We ran HSE06 hybrid DFT on rhombohedral Ag2PbGeCl6 in R3 (remark: without LO-TO splitting) and found that its highest-frequency Γ mode without LO–TO splitting is 277 cm^-1.
We ran DFT (PBEsol) on hexagonal Ti-Ir-Ga compound Ti3Ir2Ga3 in P-62m and found that its near-Fermi-level density of states (DOS, window half-width ≈ 0.2 eV) is 0.428 states/eV per atom, its Hill shear modulus is 76.70 GPa, its Young's modulus E in the Hill approximation is 199.0 GPa, its elastic modulus C11 is 249.5 GPa, its elastic modulus C12 is 137.4 GPa and its elastic modulus C13 is 103.2 GPa.